Simulation summary

Calculations on LuVN₂ (P6₃/mmc) (using the LuNbN₂ cell parameters) with PBEsol yield a bulk modulus B_0 of 163 GPa.
With SevenNet-l3i5 (machine-learned potential), we obtain for Rh3Al4 (R-3m) a bulk modulus B_0 of 158 GPa.